Computed values

| Crystal | Space group | System | Theory | Result |
|---|---|---|---|---|
| tetragonal Cu2 Hf2 Pd1 | P4/mbm | - | r²SCAN | unit-cell parameter a 6.867 Å; unit cell dimension c 3.441 Å; mass density 12.09 g/cc; average nearest-neighbor distance 2.550 Å; minimum atomic pair distance r_min 2.416 Å |
| B8 AlAs | - | - | GGA-PBEsol | unit-cell parameter a 3.745 Å; unit cell dimension c 5.926 Å |
| orthorhombic N3 Nb2 Ta1 | Imm2 | substitutional C on the N site (C_N) (site 4 of 4), 1 in 12 | r²SCAN | unit-cell parameter a 2.955 Å; lattice constant b 17.25 Å; unit cell dimension c 5.121 Å; doped-site bond distance d_avg, averaged over the 6 nearest neighbours 2.225 Å; relative change in mean atomic volume 0.406 % |
| monoclinic Se1 Te5 Zn6 | Cm | - | r²SCAN | unit-cell parameter a 15.85 Å; lattice constant b 4.266 Å; unit cell dimension c 10.18 Å |